Simulation summary

| Compound | Symmetry | Case | Method | Enthalpy of solution of Te [eV] | Te dissolution enthalpy under solute-saturated conditions [eV] | Change in crystal volume on incorporating a single tellurium impurity [Å^3] |
|---|---|---|---|---|---|---|
| ScHf₄N₄ | I4/m, tetragonal | dilute Te impurity | r2SCAN | 3.19 | 4.87 | 14.9 |